Simulation summary

At the DFT-LDA level, WNiCoCu (F$\bar{4}$3m) shows a mean Fermi velocity of 1.773 10⁵ m/s.
At the TM level, CaPbC2O6 (R-3) (remark: doubtful) shows a mean electron effective mass of 1.52 electron masses.
At the MACE-MPA-0 (machine-learned potential) level, CrWPt$_6$ (P$\bar{6}$m2) shows a bulk modulus of 255 GPa.
According to DFT (PBEsol), Ta$_3$SnO$_8$ (P2) has a formation energy of -2.51 eV per atom.